Computed values

Formula  System  Functional  Remark  Morse estimate of the anharmonic vibrational wave number [cm^-1]
β-Si3N4(0001) with 6.0 NH2 and 6.0 NH per nm²  band of the N-H stretch of weakly hydrogen-bonded NH bonded to two Si (2 modes per cell) at the reacting site before the step N-H* + SiH2I2 → N-SiH2I* + HI, 1.5 nm² cell  r2SCAN+rVV10  such values missed their lab check in r2SCAN+rVV10; rough for a hydrogen-bonded group  3222
(101) surface of α-cristobalite SiO$_{2}$ with 4.9 Q³ silanols/nm²  band of the O-H stretch of weakly hydrogen-bonded OH bonded to Ga and Si (one mode per cell) at the reacting site after the step O-H* + GaMe3 → O-GaMe2* + CH4, 1.6 nm² surface cell  r2SCAN+rVV10  such values missed their lab check in r2SCAN+rVV10; the product may have lower forms; rough for a hydrogen-bonded group  3377